DFT results

r2SCAN+rVV10 run on β-Si3N4(10-10) with 4.5 NH2 and 4.5 NH per nm², after adsorbing 0.8 HCl per nm², reaction HCl(g) → HCl(surface, split or whole), 1.32 nm² cell (remark: not checked against measurements) finished: mean ΔE_rxn from zero up to this coverage = -1.52 eV
optB88-vdW//rev-vdW-DF2 run on reaction Ti(Cp)* → Ti(cyclo[CCHCHCHCH])* + H* on Si/Ti-terminated Ti5Si3(0001) (remark: this method puts whole depositions too far uphill; the program warned about an electronic state) finished: ΔE_rxn (species adsorbed separately) = -0.58 eV
LDA run on Pca2₁ ZrO₂ with 6.25% Sn on the cation sites, ε = 0% (biaxial), (111) film, Zr₃₀Sn₂O₆₄ SQS supercell, uniform P reversal, spacer and polar layers trading places (remark: not checked against measurements) finished: polarisation switching barrier = 36.8 meV per formula unit, E_reversed − E_initial (dopants fixed in place) = 0.0 meV per formula unit, c-axis spontaneous polarization, half the polarization change on switching = 55.1 μC/cm²
RPBE run on Ti diffusion along the (11-24)[1-100] symmetric tilt grain boundary in hcp Ru (remark: the same calculation in r2SCAN missed its lab check) finished: solute segregation energy from the preferred site in bulk ruthenium (negative for binding) = -0.38 eV
HSE06 run on h-boron nitride, silicon–oxygen defect pair (Si_B–O_N), at the measured lattice, charge +1, spin 1/2, about Cs symmetry, nucleus: Si with 2 N at 1.68 Å and 1 O at 1.75 Å, part of the defect and with the most spin finished: net spin within the atom's Voronoi cell = 0.582 electrons, atomic s spin population ρs (PAW sphere) = 0.119 electrons, Np↑ − Np↓ in the atom's PAW sphere = 0.178 electrons, d-orbital spin population in the atom's PAW sphere = 0.010 electrons
HSE06 run on interstitial H near the interfaces of the Hf₀.₅Zr₀.₅O₂/SiO₂/Si(001) structure, depth 0.7 Å in the amorphous SiO₂, from interface 2 (the first interface between SiO₂ and Hf₀.₅Zr₀.₅O₂), 1 O neighbours in charge state +1, 1 Hf in charge state -1 (remark: one site in one model; its depth differs with its charge; this method missed its lab check) finished: thermodynamic transition level ε(+1/-1) relative to the Si valence band maximum = 0.57 eV, trap level depth Ec − Et for the +1/-1 transition, relative to Ec of silicon = 0.56 eV, +1/-1 trap level above the valence band edge of amorphous SiO₂ = 4.10 eV, (+1/-1) charge transition level below the CBM of amorphous SiO₂ = 3.37 eV, +1/-1 trap level above the valence band edge of amorphous Hf₀.₅Zr₀.₅O₂ = 3.67 eV, (+1/-1) charge transition level below the CBM of amorphous Hf₀.₅Zr₀.₅O₂ = 1.63 eV
r2SCAN+rVV10 run on Ge(100)-(2×1), with one OH and one H on each dimer, and every OH on the same side of the row, after replacing 3.1 OH per nm² by F, 1.28 nm² cell finished: total number of ruptured back bonds in the cell = 0
RPBE run on palladium monosilicide (Pnma), structure type MnP, b < a < c, shear plane (010), shear direction [100], all other σij = 0 (remark: not checked against measurements) finished: engineering shear strain γm corresponding to the stress maximum = 19.2 %